DFT results

Calculations on the reaction Ge-H* + Hf(NMe2)4 → Ge-Hf(NMe2)3* + HNMe2 (ligand exchange on a hydrogen-ended surface) on Ge(111) with one H atom bonded to every first-layer Ge atom (1.25 nm² supercell) with HSE06-D3(BJ)//r2SCAN+rVV10 (remark: not checked against measurements) yield an activation barrier (from the adsorbed state) of 0.41 eV, a transition-state energy (relative to the separated reactants) of -0.37 eV, a reverse barrier (from the adsorbed products) of 0.70 eV and an overall barrier (largest rise from any state to a later one, desorption included) of 0.41 eV. Calculations on the etch step (*O)3Si(OH) + HF(g) → (*O)3SiF + H2O(g) (HF replacing OH, with a neighbouring group of the surface as the proton's relay) on amorphous SiO2 surface with an OH density of 4.1 nm⁻² (1.45 nm² cell, Si site starting with 1.59, 1.61, 1.64 and 1.65 Å bonds to O) with RPBE//r2SCAN+rVV10 (remark: r2SCAN+rVV10 missed its lab check on barriers; one patch of a glass that a learned potential made; one site of one small amorphous model; the surface is metastable, as it has a lower form) yield an activation barrier (from the adsorbed state) of 0.96 eV, a transition-state energy (relative to the separated reactants) of 0.50 eV and a reverse barrier (from an intermediate) of 0.48 eV. With r2SCAN+rVV10, we obtain for the reaction H* + H* → H2(g) (recombinative desorption) at two neighbouring rebonded atoms at a step's foot (Si-H and Ge-H) on hydrogen-terminated Si(001)-2×1 surface with SB steps in the rebonded configuration (4.73 nm² supercell) (remark: this method missed its lab check on barriers) an activation barrier of 2.00 eV, a reverse barrier (from the adsorbed products) of 0.03 eV and an overall barrier (largest rise from any state to a later one, desorption included) of 2.01 eV. With rev-vdW-DF2//r2SCAN+rVV10, we obtain for the reaction Mo(C6H6)2 → C12H11Mo* + H* (by C-H scission) at a full inhibitor layer of acetylacetone (enol) (bound by Hacac → C5H7O2* + ½ H2; 3.3 per nm²) on Mo (110), bare (surface cell area 1.54 nm²) (remark: not checked against measurements; a spectator ligand has slipped on or left its metal) an activation barrier (from the adsorbed state) of 3.34 eV.